δ-titanium dihydride (space group #225), neutral missing titanium atom (v_Ti), 48-atom cell, Ti-rich by SevenNet-l3i5 (machine-learned potential) → defect formation energy 1.91 eV
antifluorite Mg2Sn (space group Fm-3m), neutral Sn-on-Mg antisite, 24-atom cell, Sn-rich by PBEsol (remark: doubtful) → defect formation energy 0.51 eV
half-Heusler TiPtSn, neutral oxygen at an interstitial site (O_i), 24-atom cell, from the pure elements by PBEsol (remark: doubtful: it includes the strain energy of another functional's geometry) → defect formation energy -0.78 eV
Ga5AlP2As4 (space group #146), neutral missing phosphorus atom (v_P) (next to 4 Ga), 24-atom cell, from the pure elements by PBE+D3 (remark: doubtful: it includes the strain energy of another functional's geometry) → defect formation energy 3.23 eV
Pb2ZrTiO6 (space group Pmm2), neutral O interstitial, 30-atom cell, from the pure elements by SevenNet-l3i5 (machine-learned potential) → defect formation energy 0.95 eV
ordered Mg0.5Hg0.5Te (space group #160), neutral missing tellurium atom (v_Te) (next to 1 Hg and 3 Mg), 28-atom cell, from the pure elements by LAK (remark: doubtful: it includes the strain energy of another functional's geometry) → defect formation energy 1.64 eV
Rb2MnTe2 (space group #15), neutral hydrogen at an interstitial site (H_i), 30-atom cell, from the pure elements by RPBE (remark: doubtful: it includes the strain energy of another functional's geometry) → defect formation energy 0.79 eV
Al4In7GaN12 (space group P3m1), neutral Ga-on-In antisite (site 1 of 3), 24-atom cell, from the pure elements by PBEsol+D3(BJ) (remark: doubtful: it includes the strain energy of another functional's geometry) → defect formation energy -1.06 eV
M'-YTaO4 (space group P2/c), neutral Y-on-Ta antisite, 24-atom cell, from the pure elements by SevenNet-0 (machine-learned potential) → defect formation energy 4.10 eV
Ga6As5Sb (space group #1), neutral missing arsenic atom (v_As) (site 5 of 5), 24-atom cell, from the pure elements by SevenNet-l3i5 (machine-learned potential) → defect formation energy 2.56 eV
Ru2CoCuAl8 (space group P4/mmm), neutral Ru vacancy (next to 8 Al and 2 Co), 24-atom cell, from the pure elements by r2SCAN → defect formation energy 2.93 eV
pyrite-type rhodium ditelluride, neutral rhodium-on-tellurium antisite defect (Rh_Te), 24-atom cell, Te-rich by LDA (remark: doubtful: it includes the strain energy of another functional's geometry) → defect formation energy 3.60 eV
calcium sulphide (CaS) (space group #166), neutral calcium self-interstitial (Ca_i), under +1.2% of biaxial strain in the (111) plane, 32-atom cell, Ca-rich by PBEsol (remark: doubtful: it includes the strain energy of another functional's geometry) → defect formation energy 3.55 eV
CaF2 (space group Fm-3m), neutral Ca interstitial, 24-atom cell, F-rich by PBEsol (remark: doubtful: it includes the strain energy of another functional's geometry) → defect formation energy 15.56 eV
YScN2 (space group #59), neutral oxygen at an interstitial site (O_i), 32-atom cell, from the pure elements by r2SCAN → defect formation energy 0.07 eV
marcasite iron disulphide, neutral hydrogen at an interstitial site (H_i), 48-atom cell, Fe-rich by LDA (remark: doubtful: it includes the strain energy of another functional's geometry) → defect formation energy 1.08 eV